Task: estimate the DFT-r2SCAN result for Ti$_2$AlO$_5$ (Cmcm).
Answer: calculated density 3.88 g/cm³, energy relative to competing phases 27 meV atom⁻¹, E$_{coh}$ per atom 6.65 eV atom⁻¹ and electronic density of states at the Fermi level N(E$_F$) 0.26 per eV per atom

Q: What does DFT-r2SCAN give for Ca$_9$P (P$\bar{3}$m1)?
A: The calculated density is 1.58 g/cm³, the energy relative to competing phases is 40 meV atom⁻¹, the E$_{coh}$ per atom is 2.51 eV atom⁻¹ and the electronic density of states at the Fermi level N(E$_F$) is 0.49 per eV per atom.

Q: What does DFT-r2SCAN give for Na3NbO4 (P63mc)?
A: The calculated density is 2.99 g/cm³ and the E$_{coh}$ per atom is 5.01 eV atom⁻¹.
Experiment gives Na3NbO4 (form A, monoclinic, C2/m) a density of 3.84 g/cm³ (X-ray density, Z = 8, X-ray powder diffraction).

Task: estimate the DFT-PBEsol result for HgRhSrH (P$\bar{6}$m2).
Answer: calculated density 9.07 g/cm³ and electronic density of states at the Fermi level N(E$_F$) 0.32 per eV per atom

Q: What does r2SCAN+rVV10 give for olivine-type SnCa$_2$S$_4$?
A: The calculated density is 2.94 g/cm³, the energy relative to competing phases is 22 meV atom⁻¹ and the E$_{coh}$ per atom is 4.51 eV atom⁻¹.
Measurements on it find a density of 2.9256 g/cm³ (orthorhombic, calculated from X-ray cell).

Task: estimate the DFT-r2SCAN result for RhRuCaP$_2$ (P4/nmm).
Answer: calculated density 6.40 g/cm³, energy relative to competing phases 33 meV atom⁻¹, E$_{coh}$ per atom 5.15 eV atom⁻¹ and electronic density of states at the Fermi level N(E$_F$) 0.45 per eV per atom

Task: estimate the DFT-r2SCAN result for Ta$_4$KO$_8$F$_5$ (C222$_1$).
Answer: calculated density 6.20 g/cm³, energy relative to competing phases 97 meV atom⁻¹ and E$_{coh}$ per atom 6.49 eV atom⁻¹

Task: estimate the DFT-r2SCAN result for CaPd3B (Pm-3m).
Answer: calculated density 7.88 g/cm³, energy relative to competing phases 91 meV atom⁻¹, E$_{coh}$ per atom 4.67 eV atom⁻¹ and electronic density of states at the Fermi level N(E$_F$) 0.78 per eV per atom

Q: What does r2SCAN+rVV10 give for RbFeS2 (C2/c)?
A: The calculated density is 3.27 g/cm³ and the E$_{coh}$ per atom is 4.03 eV atom⁻¹.
In experiments on it, the density is 3.21 g/cm³ (X-ray density, X-ray diffraction).

Q: What does r2SCAN+rVV10 give for rock-salt TlBr?
A: The calculated density is 6.56 g/cm³, the energy relative to competing phases is 33 meV atom⁻¹ and the E$_{coh}$ per atom is 2.84 eV atom⁻¹.
As measured, TlBr (Pm-3m) has a density of 7.5 g/cm³ (298 K) and a cohesive energy of 2.4 eV per atom.

Q: What does DFT-r2SCAN give for CuNiSrAs$_2$ (I$\bar{4}$m2)?
A: The calculated density is 6.49 g/cm³, the energy relative to competing phases is 35 meV atom⁻¹, the E$_{coh}$ per atom is 3.87 eV atom⁻¹ and the electronic density of states at the Fermi level N(E$_F$) is 0.42 per eV per atom.

Task: estimate the DFT-r2SCAN result for PbMgNa (P$\bar{6}$2m).
Answer: calculated density 5.41 g/cm³, energy relative to competing phases 19 meV atom⁻¹, E$_{coh}$ per atom 2.09 eV atom⁻¹ and electronic density of states at the Fermi level N(E$_F$) 0.24 per eV per atom

Task: estimate the r2SCAN+rVV10 result for TlAsS$_2$ (R$\bar{3}$m).
Answer: calculated density 6.33 g/cm³, energy relative to competing phases 97 meV atom⁻¹ and E$_{coh}$ per atom 3.12 eV atom⁻¹
Measurements on TlAsS2 (lorandite, P21/c) find a density of 5.53 g/cm³.

Q: What does DFT-r2SCAN give for GaNiTa$_4$ (P4/mcc)?
A: The calculated density is 14.60 g/cm³, the energy relative to competing phases is -8 meV atom⁻¹, the E$_{coh}$ per atom is 6.84 eV atom⁻¹ and the electronic density of states at the Fermi level N(E$_F$) is 0.50 per eV per atom.

Q: What does DFT-r2SCAN give for TaO$_5$As (P2$_1$2$_1$2$_1$)?
A: The calculated density is 5.23 g/cm³, the energy relative to competing phases is -56 meV atom⁻¹ and the E$_{coh}$ per atom is 5.80 eV atom⁻¹.

Q: What does r2SCAN+rVV10 give for CrLiS$_2$ (I4$_1$/amd)?
A: The calculated density is 3.32 g/cm³, the energy relative to competing phases is 126 meV atom⁻¹ and the E$_{coh}$ per atom is 4.06 eV atom⁻¹.
As measured, CrLiS2 (ordered NiAs type, P-3m1) has a density of 3.26 g/cm³ (X-ray density, X-ray diffraction).

Q: What does r2SCAN+rVV10 give for Li$_3$KP (P$\bar{3}$m1)?
A: The calculated density is 1.24 g/cm³ and the E$_{coh}$ per atom is 2.39 eV atom⁻¹.

Task: estimate the r2SCAN+rVV10 result for Cd$_3$I$_5$Br (Pmmn).
Answer: calculated density 5.55 g/cm³, energy relative to competing phases 75 meV atom⁻¹ and E$_{coh}$ per atom 2.11 eV atom⁻¹

Q: What does DFT-r2SCAN give for Al$_2$Mo$_3$Si$_4$ (C2)?
A: The calculated density is 6.04 g/cm³, the energy relative to competing phases is 2 meV atom⁻¹, the E$_{coh}$ per atom is 5.19 eV atom⁻¹ and the electronic density of states at the Fermi level N(E$_F$) is 0.49 per eV per atom.

Task: estimate the DFT-r2SCAN result for Ir$_4$Ba$_3$ (Immm).
Answer: calculated density 9.80 g/cm³, E$_{coh}$ per atom 5.18 eV atom⁻¹ and electronic density of states at the Fermi level N(E$_F$) 0.58 per eV per atom

Q: What does r2SCAN+rVV10 give for CdSiP$_2$ (Pca2$_1$)?
A: The calculated density is 3.99 g/cm³, the energy relative to competing phases is -81 meV atom⁻¹ and the E$_{coh}$ per atom is 3.59 eV atom⁻¹.
In experiments on CdSiP2 (chalcopyrite, I-42d), the density is 4 g/cm³.

Q: What does r2SCAN+rVV10 give for Hf$_2$AlSbTe$_2$ (P$\bar{4}$m2)?
A: The calculated density is 9.36 g/cm³, the E$_{coh}$ per atom is 4.88 eV atom⁻¹ and the electronic density of states at the Fermi level N(E$_F$) is 0.167 per eV per atom.

Q: What does DFT-PBEsol give for SnPd$_2$Mg$_2$ (R$\bar{3}$m)?
A: The calculated density is 7.38 g/cm³ and the electronic density of states at the Fermi level N(E$_F$) is 0.34 per eV per atom.

Q: What does DFT-r2SCAN give for MnLiSe$_2$ (I4$_1$/amd)?
A: The calculated density is 4.81 g/cm³, the energy relative to competing phases is 5 meV atom⁻¹, the E$_{coh}$ per atom is 3.48 eV atom⁻¹ and the electronic density of states at the Fermi level N(E$_F$) is 0.17 per eV per atom.